Computed values

## intermediate of the gas-phase reaction CoCp(CO)2 + Si(OH)(OSiH3)3 → Co(OH)(CO)2 + Si(OSiH3)3(cyclo[CHCHCHCHCH]), singlet, with both the old and the new bonds, off the path; second reactant: a molecular model of a lone silanol; surface modeled: silica
ωB97X-D3(BJ) results
Si-C distance (bond that the reaction forms): 1.91 Å
Si-C Mayer bond order (bond that the reaction forms): 0.92

## the transition state of the gas-phase reaction Ru(EtCp)(dmpd) + SiH(NH2)3 → RuH(EtCp) + Si(NH2)3(CH(C(CH2)(CH3))2), singlet path; second reactant: a molecular model of a hydride on nitride; surface modeled: silicon nitride; dmpd: 2,4-dimethylpentadienyl
ωB97X-D3(BJ) results
Si-C distance (forming bond): 1.93 Å
Si-C Mayer bond order (forming bond): 0.90

## the intermediate in the aqueous oxidation of the Si-C bond of Si(OH)F2-CH3 (a cluster model of a low-k organosilicate) by H2O2 with F⁻, 3 further explicit waters, etchant at 1 mol/L, its parts already together, multistep oxidation; at this point: adduct
B3LYP-D4/C-PCM results
Si-C distance (bond to the leaving group): 1.867 Å